DFT results

Calculations on Si on As's site next to interstitial H in zinc-blende GaAs (space group F-43m) (charge 0, nearly C3v symmetry, local vibrational mode: the 2nd highest of 6, an asymmetric Ga-Si-Ga stretch) with r2SCAN meta-GGA yield a harmonic vibrational frequency of 411 cm^-1, a harmonic frequency calculated in the 64-atom host supercell with one k-point of 419 cm^-1, a harmonic LVM frequency ω after D-for-H substitution at the defect of 409 cm^-1 and a harmonic frequency with the defect's ²⁸Si replaced by ³⁰Si of 400 cm^-1.
Calculations on a Ga atom (neighbours O at 1.82, 1.86, 1.90 and 1.91 Å; nearest metal In at 3.03 Å) in low-density amorphous InGaZnO4 (5.53 g/cm³) (sample 4, generated by quenching, no defect introduced) with r²SCAN ΔSCF (remark: not checked against measurements; a learned potential made the glass) yield a ΔBE(Ga 2p) relative to the Ga mean in the defect-free film of 0.21 eV.
Calculations on the reaction Me-amd* + O* → CH3NC(CH3)NCH2* + OH* on Ru(10-15) (Me-amd: N,N'-dimethylacetamidinate) with harmonic transition-state theory on RPBE//rev-vdW-DF2 yield a log₁₀(k1/s⁻¹), forward step, per site with θ = 1 for each adsorbed reactant, T = 200 °C of -6.9, a log₁₀(k1/s⁻¹), forward step, per site with θ = 1 for each adsorbed reactant, T = 300 °C of -3.6, a log₁₀(k1/s⁻¹), forward step, per site with θ = 1 for each adsorbed reactant, T = 400 °C of -1.2 and a common logarithm of the rate constant of the back reaction in s⁻¹ per site, at 300 °C and unit coverages of -1.9.
Calculations on the reaction CH2CHCHC* → CHCHCHC* + H* on Al-terminated γ-TiAl(110) with RPBE//rev-vdW-DF2 (remark: not checked against measurements) yield a reaction energy at infinite separation of the adsorbed species of -0.33 eV.
Calculations on one Li atom on free-standing monolayer h-BN with a single B vacancy, at 6% biaxial tension with RPBE on r²SCAN+rVV10 geometries (remark: the same calculation in r2SCAN+rVV10 missed its lab check) yield an E_ads at the most favorable site, referenced to the isolated atom, positive for binding of 4.75 eV, a transition-state energy for penetration relative to the free atom of -4.09 eV, a lowest-energy-site energy with respect to an adatom on the pristine monolayer of -4.79 eV and a transition-state energy of through-layer migration, adatom on the pristine layer as reference of -4.13 eV.
With r²SCAN+rVV10, we obtain for a full inhibitor layer of imidazole (bound by imidazole → imidazole*) on amorphous SiO2 with 4.1 OH per nm² (1.45 nm² cell, 4.8 molecules per nm²) (remark: one patch of a glass that a learned potential made; some protons have moved; the slab has a lower form; this layer may not form) an A_vdW/A_surface, with A_vdW the area covered by the molecules' van der Waals spheres of 0.88, a largest opening diameter of 2.0 Å and a mean z_top of the molecules above the surface of 4.0 Å.
With rev-vdW-DF2, we obtain for MoOCl2(ads) on Mo3Si(110) with Si termination (remark: this method missed its lab check on binding energies; some starts fell apart, so it may be short-lived) a harmonic Gibbs free energy of adsorption at 10 Pa and 200 °C of -2.37 eV, a harmonic Gibbs free energy of adsorption at 10 Pa and 300 °C of -2.06 eV and a harmonic Gibbs free energy of adsorption at 10 Pa and 400 °C of -1.77 eV.
With r2SCAN meta-GGA, we obtain for an In atom (bonded to 6 O; 3.23 Å from the defect) at an O vacancy holding one H (charge -1; as H on metal; the missing O was bonded to 4 In; nearest metals Ga at 1.7 Å, In at 1.7 Å, In at 1.8 Å, In at 3.2 Å and Zn at 3.6 Å) in amorphous phase of In-Ga-Zn-O with 4:1:1 cation stoichiometry (remark: such values missed their lab check, which had only other elements; a learned potential made the glass; it may ionize in a larger cell; metals trap two of the electrons, and in HSE06 such forms are almost never as stable as charge +1) a quadrupole coupling constant C_Q of ¹¹⁵In of -184 MHz and a ηQ of 0.40.
Calculations on the ligand transfer F* + SiCl4 → Cl* + SiFCl3, which hands Cl to a top In atom (originally bonded to 3 O and 3 F) on fluorinated bixbyite In2O3(111), F areal density 3.4 × 10¹⁴ cm⁻² (1.78 nm² slab cell) with transition-state theory on ωB97M-V//r²SCAN+rVV10 (remark: r2SCAN+rVV10 missed its lab check on barriers) yield a log10 of the rate per vacant site in s⁻¹ for barrier crossing from the gas phase, 1 Torr and 150 °C of -2.9, a log10 of the rate per vacant site in s⁻¹ for barrier crossing from the gas phase, 1 Torr and 250 °C of -2.2, a log10 of the rate per vacant site in s⁻¹ for barrier crossing from the gas phase, 1 Torr and 350 °C of -1.7, a log10(k/s⁻¹) from the adsorbed state at 150 °C of 2.5, a log10(k/s⁻¹) from the adsorbed state at 250 °C of 4.2 and a log10(k/s⁻¹) from the adsorbed state at 350 °C of 5.4.
With harmonic transition-state theory on rev-vdW-DF2, we obtain for the reaction TiCl4* + SiCl3* → TiCl3* + SiCl4* on Si-terminated C49-TiSi2(021) (axes a < c < b) (remark: this method missed its lab check on barriers; the surface itself rearranges; the path may rise further; only an estimate, as no saddle converged; further bonds break past the saddle) a common logarithm of the rate constant of the back reaction in s⁻¹ per site, at 300 °C and unit coverages of 11.8.
With PW6B95-D3(BJ)//ωB97X-D3(BJ), we obtain for the pre-reaction complex of the gas-phase protolysis WCl5 + N2H4 → W(NH2NH)Cl4 + HCl (doublet state) (remark: not checked against measurements; strong spin-orbit coupling is left out) a ΔH_298 with respect to the isolated reactants of -122.9 kJ/mol.
With HISS, we obtain for V_O with 2 N substituted for 2 adjacent O near the amorphous SiO2/amorphous InGaZnO4 interface (model 2) (0.5 Å from interface 2 on the amorphous InGaZnO4 side) (remark: one site in one model; one charge is only metastable; the defect moves or rebonds away from this site; includes a wider rearrangement of the stack; the same calculation in HSE06 missed its lab check) a thermodynamic transition level ε(0/-1) relative to the valence band maximum of amorphous InGaZnO4 of 5.50 eV.
With r2SCAN meta-GGA, we obtain for a vacancy of O in HfO2 (space group Pca21) (in its lowest form at each charge) (remark: its two charges lie on unlike sites or axes; not checked against measurements) a transition level ε(+2/+1) measured from the VBM of 2.93 eV, a pressure derivative of the (+2/+1) level position above the valence-band maximum of -9 meV/GPa and a pressure coefficient of EC − ε(+2/+1) of 20 meV/GPa.
Calculations on Mo6 cluster on Pt(111) (lowest total energy among the structures sampled, no cluster-surface reaction) with RPBE (remark: the same calculation in r2SCAN+rVV10 missed its lab check; rests on an intact structure that is metastable against reacting with the surface) yield an energy gain per atom on clustering of isolated adatoms (positive if clustering is favorable) of 0.42 eV, an energy to remove one atom from the cluster as an isolated adatom of 0.59 eV, an E_form per atom (vs. bulk metal) of 0.93 eV, a cohesive energy per atom of the adsorbed cluster, including its bonding to the surface, vs. free atoms (positive = bound) of 4.72 eV, a ΔE of fission into supported clusters of size 4 and 2 of 0.62 eV and a ΔE of fission into supported clusters of size 3 and 3 of 0.23 eV.
With LAK ΔSCF on r²SCAN geometries, we obtain for a Zn atom (neighbours O at 2.02, 2.04, 2.08, 2.13, 2.35 and 2.36 Å; nearest metal Zn at 2.71 Å; 2.47 Å from the defect) at interstitial H (charge +1; as a hydroxyl; nearest metals Zn at 2.4 Å, Zn at 2.4 Å, Zn at 2.5 Å, Zn at 2.7 Å and Zn at 2.8 Å) in amorphous phase of In-Ga-Zn-O with 1:1:4 cation stoichiometry (remark: not checked against measurements; a learned potential made the glass; without the cell's charged background, about 0.2 eV higher per unit of positive charge) a ΔBE(Zn 2p) relative to the Zn mean in the defect-free film of -0.29 eV.
With rev-vdW-DF2, we obtain for an ordered monolayer of the phosphonic acid C11H23O3P (R-PO(OH)2 → RPO3H* + ½ H2, R = undec-10-enyl) on clean Cu(111) (1-molecule cell, 4.55 molecules/nm²) (remark: this kind of calculation missed its lab check; such changes were mostly too negative) a Φ_coated − Φ_uncoated of -0.68 eV.
With scalar-relativistic CCSD(T), we obtain for the Be–Xe pair (neutral atoms, isolated) (lowest electronic state found, relative to the separated-atom limit) (remark: not checked against measurements) a two-body interaction energy at 0.4 Å separation of 897.0 eV, a two-body interaction energy at 0.45 Å separation of 672.6 eV, a two-body interaction energy at 0.6 Å separation of 308.0 eV, a two-body interaction energy at 0.7 Å separation of 192.0 eV, a two-body interaction energy at 0.8 Å separation of 125.6 eV and a two-body interaction energy at 0.9 Å separation of 86.05 eV.
With r2SCAN meta-GGA, we obtain for an O atom (bonded to 2 Ga and 2 Zn; 3.01 Å from the defect) at interstitial H (charge +1; as a hydroxyl; nearest metals Zn at 2.4 Å, Ga at 2.6 Å, Ga at 2.6 Å, Zn at 2.8 Å and Zn at 2.8 Å) in amorphous Ga-Zn oxide (Ga:Zn = 5:1) (remark: such values missed their lab check; a learned potential made the glass) an oxygen-17 quadrupolar coupling C_Q of -2.60 MHz and a ηQ of 0.32.
With LAK on r²SCAN geometries, we obtain for an O atom (bonded to 1 In, 1 Ga and 1 Zn; 3.79 Å from the defect) at an O vacancy (charge 0; the missing O was bonded to 1 In and 3 Zn; nearest metals In at 1.7 Å, Zn at 2.0 Å, Zn at 2.3 Å, Zn at 2.5 Å and Zn at 3.4 Å) in amorphous In-Ga-Zn oxide (In:Ga:Zn = 3:1:2) (remark: such values missed their lab check; a learned potential made the glass; it may ionize in a larger cell) an oxygen-17 quadrupolar coupling C_Q of 4.62 MHz.
Calculations on a palladium interstitial in MgO (at the chemical-potential limit giving the lowest formation energy, Δμ(Pd) = 0 eV (elemental reference)) with r²SCAN with HSE06 band edges (remark: a lower state may be missing; an unsure finite-size correction; not checked against measurements) yield a defect formation energy at the valence band maximum (q = +3) of 3.91 eV.
With r²SCAN+rVV10, we obtain for a free-standing (111) film of 2 cation layers cut from polar orthorhombic (Pca21) ZrO2 (polar axis c, 1×2 cell, with 1 × (O²⁻ added on the positive face and O²⁻ taken off on the negative face) per 92 Å² cell, faces named by its polarization as cut) (remark: not checked against measurements; the film left that phase as it relaxed, and what it became depends on the search) an interlayer spacing between cation layers 1 and 2 (numbered from the positively polarized surface) of 2.983 Å.
Calculations on a B atom (in BCl2; bonded to 2 Cl, and to O of the surface) of the adsorbed product of the step O-H* + BCl3 → O-BCl2* + HCl on surface-hydroxylated (0001) α-Al2O3 (areal density of bridging OH = 15.3 nm⁻²) (at a coverage of 0.73/nm²) with HSE06 ΔSCF on r²SCAN+rVV10 geometries (remark: not checked against measurements; the product may have lower forms; less sure, as electrons probably drifted into a level that the hole pulls down) yield a B 1s core-level shift with respect to B bound to 3 Cl atoms in gaseous BCl3 of -2.46 eV.
With scalar-relativistic PBE0, we obtain for the Li–Na pair (neutral atoms, isolated) (lowest electronic state found, relative to the separated-atom limit) (remark: not checked against measurements) a two-body interaction energy at 0.6 Å separation of 78.48 eV, a two-body interaction energy at 0.7 Å separation of 47.43 eV, a two-body interaction energy at 0.8 Å separation of 29.10 eV, a two-body interaction energy at 0.9 Å separation of 18.33 eV, a two-body interaction energy at 1 Å separation of 11.95 eV and a two-body interaction energy at 1.1 Å separation of 8.105 eV.
With RPBE ΔSCF on r²SCAN+rVV10 geometries, we obtain for an O atom (bonded to C) of intact adsorbed CO on clean TiN(100) (at a coverage of 0.86/nm²) (remark: not checked against measurements) a ΔBE(O 1s) vs. O bonded to C in CO(g) (adsorbate-free surface work function Φ added) of -6.94 eV.